Calculated properties

Task: estimate the r2SCAN+rVV10 result for the reaction O-H* + Hf(NMe2)4 → O-Hf(NMe2)3* + HNMe2 (Hf(NMe2)4 = tetrakis(dimethylamido)hafnium) at a full inhibitor layer of butanoic acid (bound by nPrCOOH + OH* → C4H7O2* + H2O; 5.0 per nm²), less one molecule per cell, on amorphous HfO2 with 6.7 OH per nm² (1.19 nm² cell) (remark: not checked against measurements; a surface atom is drawn up, over an unknown barrier; one patch of a glass that a learned potential made).
Answer: reaction energy before product desorption, relative to the separated reactants -0.76 eV and overall reaction energy, separated reactants to separated products -0.22 eV

Q: What does transition-state theory on rev-vdW-DF2//r2SCAN+rVV10 give for the reaction Hf(NMe2)4 → C8H23HfN4* + H* (by C-H scission; Hf(NMe2)4 = tetrakis(dimethylamido)hafnium) at a full inhibitor layer of butyltrihydroxysilane (bound by Si(nBu)(OH)3 → SiC4H11O3* + ½ H2; 5.4 per nm²), less one molecule per cell, on bare Cu(111) (1.48 nm² cell, gas at 10 Pa) (remark: not checked against measurements; from a constrained structure, not a true saddle; the inhibitors move aside, over an unknown barrier; the reference layer relaxed to a lower form; with estimated vibrations)?
A: The activation energy for reaction out of the adsorbed state from the Arrhenius equation at 250 °C is 3.48 eV, the log10 k_fwd (k_fwd in s⁻¹, adsorbed reactant) at 250 °C is -23.6 and the base-10 logarithm of the reactive sticking coefficient, 250 °C is -38.9.

Task: estimate the transition-state theory on r2SCAN+rVV10 result for the reaction O-H* + Ru(acac)3 → O-Ru(acac)2* + Hacac (Ru(acac)3 = tris(acetylacetonato)ruthenium) at a full inhibitor layer of acetic acid (bound by AcOH + OH* → C2H3O2* + H2O; 3.4 per nm²), less one molecule per cell, on amorphous SiO2 with 4.1 OH per nm² (1.45 nm² cell, gas at 10 Pa) (remark: not checked against measurements; crowded by its periodic images; from a constrained structure, not a true saddle; one patch of a glass that a learned potential made; the slab has a lower form; the top may be a constrained point on the way into the layer; with estimated vibrations).
Answer: log10 k_fwd (k_fwd in s⁻¹, adsorbed reactant) at 250 °C -5.4

Task: estimate the r2SCAN+rVV10 result for the reaction NiCp2 → Ni(C5H5)* + C5H5* (NiCp2 = bis(cyclopentadienyl)nickel) at a full inhibitor layer of aniline (bound by aniline → C6H6N* + ½ H2; 4.5 per nm²) on bare TiN(100) surface (supercell area of 1.78 nm²) (remark: not checked against measurements; from a constrained structure, not a true saddle; its electronic state is in doubt).
Answer: E_TS − E_IS, with the adsorbed state as initial state (IS) 7.89 eV

Task: estimate the transition-state theory on optB88-vdW//r2SCAN+rVV10 result for the reaction C8H10N* + H2 → PhNMe2 + H* at a full inhibitor layer of N,N-dimethylaniline (bound by PhNMe2 → C8H10N* + ½ H2; 2.0 per nm²) on bare tungsten(110) (1.48 nm² slab cell, gas phase at 10 Pa) (remark: r2SCAN+rVV10 missed its lab check on layers' densities and losses; other bonds change too; the loss may only thin the layer).
Answer: log₁₀ of the net reaction rate per surface site (s⁻¹) at 150 °C, side reactions ignored -15.1, log₁₀ of the net reaction rate per surface site (s⁻¹) at 250 °C, side reactions ignored -8.2, log₁₀ of the net reaction rate per surface site (s⁻¹) at 350 °C, side reactions ignored -4.0 and log₁₀ of the net reaction rate per surface site (s⁻¹) at 450 °C, side reactions ignored -2.2

Task: estimate the transition-state theory on r2SCAN+rVV10 result for the reaction HfCl4 → HfCl3* + Cl* at a full inhibitor layer of 1,2-ethanedithiol (bound by ethanedithiol → C2H5S2* + ½ H2; 3.2 per nm²), less one molecule per cell, on bare ruthenium(0001) (1.57 nm² slab cell, gas phase at 10 Pa) (remark: not checked against measurements; from a constrained structure, not a true saddle; with estimated vibrations).
Answer: activation energy for reaction out of the adsorbed state from the Arrhenius equation at 250 °C 0.17 eV, log10 of the prefactor of the reaction from the adsorbed state in s⁻¹ at 250 °C 13.1, log10 k_fwd (k_fwd in s⁻¹, adsorbed reactant) at 250 °C 11.4, base-10 logarithm of the reverse rate coefficient in s⁻¹ at 250 °C 9.7 and log10(r_fwd / s⁻¹) per site at 250 °C, reverse reaction neglected 4.1

Q: What does r2SCAN+rVV10 give for the reaction MoCl5 → MoCl4* + Cl* at a full inhibitor layer of octylphosphonic acid (bound by OctPO3H2 → OctPO3H2*; 4.5 per nm²), less one molecule per cell, on amorphous Al₂O₃ with 7.2×10¹⁴ OH/cm² (supercell area of 1.11 nm²) (remark: an unconfirmed saddle; one patch of a glass that a learned potential made; the reference layer relaxed to a lower form; the slab has a lower form)?
A: The net Bader charge of the reacting Al atom at the TS is 2.58 e, the net Bader charge of the reacting O atom at the TS is -1.21 e, the net Bader charge of the reacting Mo atom at the TS is 2.18 e and the net Bader charge of the reacting Cl atom at the TS is -0.65 e.